Computed values

## Ca3Al2N4 (C2/c)
r2SCAN with the gap of HSE06, with independent particles results
optical constant k of the film at 532 nm: 0.00
film refractive index at 532 nm: 2.26

## CaSnO3 (I4/mcm)
r2SCAN with the gap of HSE06, with independent particles results
optical constant k of the film at 532 nm: 0.00
film refractive index at 532 nm: 1.95

## tetragonal SrHfO3 (I4/mcm)
r2SCAN with the gap of HSE06, with independent particles results
optical constant k of the film at 532 nm: 0.00
film refractive index at 532 nm: 1.99

## LiBeN (P21/c)
r2SCAN with the gap of HSE06, with independent particles results
optical constant k of the film at 532 nm: 0.00
film refractive index at 532 nm: 2.05

## ordered Sr0.5Ca0.5TiO3 (Cmcm)
r2SCAN with the gap of HSE06, with independent particles results
optical constant k of the film at 532 nm: 0.00
film refractive index at 532 nm: 2.34

## Sr3Ga3N5 (P-1)
r2SCAN with the gap of HSE06, with independent particles results
optical constant k of the film at 532 nm: 0.00
film refractive index at 532 nm: 2.46